Computed values

Nb4Ta2CN2 in C2, no. 5
functional: PBEsol+DMFT
calculated band gap: 0.00 eV

TiGe2O6 in P-31m, no. 162, on the lattice of ZrGe2O6
functional: DFT-HSE06
calculated band gap: 3.44 eV

Bi2S2Te in C2/m, +1.5% uniaxial strain along [100]
functional: HSE06+D3(BJ)
calculated band gap: 1.56 eV

Au3AlRh2S6 in C2/m
functional: DFT-r2SCAN
calculated band gap: 1.32 eV

Al4AsP3 in Amm2
functional: DFT (LDA)
calculated band gap: 1.23 eV

Ge2Te5 in C2/m, no. 12, on the lattice of Sn2Te5
functional: GW (G₀W₀@r2SCAN)
calculated band gap: 1.04 eV

PtPd2NiV8 in C2/m, no. 12
functional: vdW-DF2
calculated band gap: 0.00 eV

CdZnHgMgTe4 in Cm, no. 8, -2% biaxial strain in the (010) plane
functional: PBEsol+D3(BJ)
calculated band gap: 0.56 eV

SrSO4 (strontium sulfate) in I4_1/amd, no. 141
functional: HSEsol
calculated band gap: 7.54 eV

ordered Mg0.4Cd0.6S in R3m, no. 160, at 1 GPa
functional: DD-r2SCANH
calculated band gap: 3.47 eV

InCu4Lu in F-43m, no. 216, +3.6% biaxial strain in the (001) plane, other dimensions held
functional: DFT-HSE06
calculated band gap: 0.00 eV

Mo3S4SeTe in Cm, no. 8, at 6 GPa
functional: HSE06+D3(BJ)
calculated band gap: 0.99 eV

ordered Zn0.8Hg0.2S in R3m, no. 160
functional: DFT-r2SCAN
calculated band gap: 1.32 eV

InPdTi4C2 in P-6m2, no. 187, on the lattice of Ti4CuInC2
functional: HSE03
calculated band gap: 0.00 eV

BaZnO2 in P3121, -3.6% uniaxial strain along [0001]
functional: DD-r2SCANH
calculated band gap: 5.18 eV

Pb3BeSTe3 in R3m, no. 160
functional: r2SCAN0
calculated band gap: 1.86 eV